{"formula": "orthorhombic Mn₃AlB₄", "sg": "Pmmm, #47", "case": "-1% (001) biaxial strain", "xc": "r2SCAN+rVV10", "density of states within about 0.2 eV of the Fermi level [states/eV per atom]": 0.542, "spin polarisation near the Fermi level [%]": -48.50, "largest spin moment on one atom [μB]": 2.367}
{"formula": "ZrSeTe", "sg": "P3m1", "case": "+2.4% biaxial strain in the (0001) plane, other dimensions held", "xc": "rev-vdW-DF2", "density of states within about 0.2 eV of the Fermi level [states/eV per atom]": 0.240, "energy relative to the unstrained cell [meV/atom]": 10.31, "mean in-plane stress, positive in tension [GPa]": 2.309}
{"formula": "TiCr5Tl2", "sg": "P-4m2", "xc": "DFT-PBEsol", "density of states within about 0.2 eV of the Fermi level [states/eV per atom]": 0.732}
{"formula": "tetragonal Y₃Os₂Au", "sg": "P4/mmm, #123", "xc": "HSEsol", "density of states within about 0.2 eV of the Fermi level [states/eV per atom]": 0.300}
{"formula": "tetragonal Zr₈Mo", "sg": "I4/mmm, #139", "xc": "DFT-HSE06", "density of states within about 0.2 eV of the Fermi level [states/eV per atom]": 1.244}
{"formula": "tetragonal TiTa₂Mo₅", "sg": "I4/mmm, #139", "xc": "DFT-HSE06", "density of states within about 0.2 eV of the Fermi level [states/eV per atom]": 0.614}
{"formula": "NaEuAg2Cu2Ge4", "sg": "C222", "xc": "DFT-PBEsol", "density of states within about 0.2 eV of the Fermi level [states/eV per atom]": 0.657, "largest spin moment on one atom [μB]": 6.697}
{"formula": "trigonal Mn₃Fe₂Pt", "sg": "P3m1, #156", "xc": "DFT-HSE06", "remark": "not the ground state", "density of states within about 0.2 eV of the Fermi level [states/eV per atom]": 0.456, "spin polarisation near the Fermi level [%]": -43.32, "largest spin moment on one atom [μB]": 4.125}
{"formula": "orthorhombic SrIrNi", "sg": "Imma, #74", "case": "+1.6% strain applied along the [100] axis", "xc": "HSE12s+SOC", "density of states within about 0.2 eV of the Fermi level [states/eV per atom]": 0.469}
{"formula": "trigonal Sr₂Au₂AsSb", "sg": "P3m1, #156", "case": "lattice parameters set to Ca₂Au₂AsSb values", "xc": "DFT-r2SCAN", "density of states within about 0.2 eV of the Fermi level [states/eV per atom]": 0.036}
{"formula": "trigonal TiMn₂S₆", "sg": "P-3m1, #164", "xc": "rev-vdW-DF2", "density of states within about 0.2 eV of the Fermi level [states/eV per atom]": 0.375, "spin polarisation near the Fermi level [%]": -27.50, "largest spin moment on one atom [μB]": 2.781, "magnetocrystalline anisotropy (positive for an easy axis) [meV/atom]": -0.025, "magnetocrystalline anisotropy per volume (positive for an easy axis) [MJ/m³]": -0.224, "orbital moment of the most magnetic element [μB]": 0.001}
{"formula": "Ta4Pd", "sg": "I4/m", "xc": "DFT-PBEsol", "density of states within about 0.2 eV of the Fermi level [states/eV per atom]": 0.889, "shear modulus (Hill average) [GPa]": 67.25, "Young's modulus (Hill average) [GPa]": 182.4, "elastic constant C11 [GPa]": 296.7, "elastic constant C12 [GPa]": 158.5, "elastic constant C13 [GPa]": 178.7}
{"formula": "orthorhombic VSTe", "sg": "I2₁2₁2₁, #24", "case": "lattice parameters set to SnSTe values", "xc": "AM05", "density of states within about 0.2 eV of the Fermi level [states/eV per atom]": 0.845, "spin polarisation near the Fermi level [%]": 99.99, "largest spin moment on one atom [μB]": 1.235}
{"formula": "Sc4PtZnAlGa", "sg": "R3m", "xc": "DFT-PBEsol", "density of states within about 0.2 eV of the Fermi level [states/eV per atom]": 0.542}
{"formula": "C15 ScAl₂", "sg": "Fd-3m, #227", "xc": "revTPSS", "density of states within about 0.2 eV of the Fermi level [states/eV per atom]": 0.616}
{"formula": "hexagonal ZrRuSi", "sg": "P-62m, #189", "case": "+1.5% strain applied along the [11-20] axis", "xc": "DFT-r2SCAN", "density of states within about 0.2 eV of the Fermi level [states/eV per atom]": 0.436, "energy relative to the unstrained cell [meV/atom]": 2.874, "uniaxial stress, positive in tension [GPa]": 3.873}
{"formula": "cubic NbFe₂Si", "sg": "Fm-3m, #225", "xc": "vdW-DF2", "density of states within about 0.2 eV of the Fermi level [states/eV per atom]": 0.781, "mean Fermi velocity [10⁵ m/s]": 1.506, "spin polarisation near the Fermi level [%]": 96.18, "largest spin moment on one atom [μB]": 0.607}
{"formula": "hexagonal IrAl₃", "sg": "P6₃/mmc, #194", "xc": "rSCAN", "density of states within about 0.2 eV of the Fermi level [states/eV per atom]": 0.209}
{"formula": "Mg5Pd4Fe", "sg": "P4/mmm", "xc": "DFT-HSE06", "remark": "doubtful", "density of states within about 0.2 eV of the Fermi level [states/eV per atom]": 0.262}
{"formula": "PtRh3Al4", "sg": "Im-3m", "case": "on the lattice of PtNi3Al4", "xc": "DFT (LDA)", "density of states within about 0.2 eV of the Fermi level [states/eV per atom]": 0.484}
{"formula": "Rh5Cu2", "sg": "Immm", "xc": "DFT-HSE06", "density of states within about 0.2 eV of the Fermi level [states/eV per atom]": 0.794}
{"formula": "trigonal LaAlSi₂", "sg": "P-3m1, #164", "xc": "HISS", "density of states within about 0.2 eV of the Fermi level [states/eV per atom]": 0.247}
{"formula": "trigonal Cu₄Ag₃Sn₃", "sg": "P3m1, #156", "case": "-3% (0001) biaxial strain", "xc": "DFT-PBEsol", "density of states within about 0.2 eV of the Fermi level [states/eV per atom]": 0.364, "energy relative to the unstrained cell [meV/atom]": 10.93, "mean in-plane stress, positive in tension [GPa]": -3.140}
{"formula": "Ag", "sg": "Fm-3m", "case": "-1.5% biaxial strain in the (111) plane", "xc": "LAK", "density of states within about 0.2 eV of the Fermi level [states/eV per atom]": 0.271, "mean Fermi velocity [10⁵ m/s]": 14.50}
{"formula": "tetragonal Cu₂CrGeSe₄", "sg": "I-42m, #121", "case": "-3% (001) biaxial strain", "xc": "DFT-PBEsol", "density of states within about 0.2 eV of the Fermi level [states/eV per atom]": 0.531, "spin polarisation near the Fermi level [%]": 46.46, "largest spin moment on one atom [μB]": 2.949, "energy relative to the unstrained cell [meV/atom]": 5.934, "mean in-plane stress, positive in tension [GPa]": -1.401}
{"formula": "orthorhombic AlCoSe₃", "sg": "Cmc2₁, #36", "case": "lattice parameters set to FeCoSe₃ values", "xc": "DFT (LDA)", "density of states within about 0.2 eV of the Fermi level [states/eV per atom]": 0.373}
{"formula": "Mn2Pd3Al", "sg": "P4mm", "xc": "DFT-r2SCAN", "density of states within about 0.2 eV of the Fermi level [states/eV per atom]": 0.435, "spin polarisation near the Fermi level [%]": -40.58, "largest spin moment on one atom [μB]": 4.108}
{"formula": "TaV2C2", "sg": "P63/mmc", "case": "on the lattice of TaTi2C2", "xc": "DFT (LDA)", "density of states within about 0.2 eV of the Fermi level [states/eV per atom]": 0.914, "spin polarisation near the Fermi level [%]": -7.49, "largest spin moment on one atom [μB]": 0.219}
{"formula": "rhombohedral AuAg₆", "sg": "R-3m, #166", "xc": "r2SCAN+D3(BJ)", "density of states within about 0.2 eV of the Fermi level [states/eV per atom]": 0.268}
{"formula": "Ta4Re", "sg": "I4/m", "case": "at 5 GPa", "xc": "v2-sregTM", "density of states within about 0.2 eV of the Fermi level [states/eV per atom]": 0.782}
{"formula": "hexagonal Cr₂ZnN", "sg": "P6₃/mmc, #194", "xc": "DFT-HSE06", "density of states within about 0.2 eV of the Fermi level [states/eV per atom]": 0.417, "shear modulus (Hill average) [GPa]": 124.7, "Young's modulus (Hill average) [GPa]": 308.2, "elastic constant C11 [GPa]": 363.7, "elastic constant C12 [GPa]": 68.55, "elastic constant C13 [GPa]": 137.5}
{"formula": "MgTi3Ir4", "sg": "R-3m", "xc": "DFT-HSE06", "density of states within about 0.2 eV of the Fermi level [states/eV per atom]": 0.822}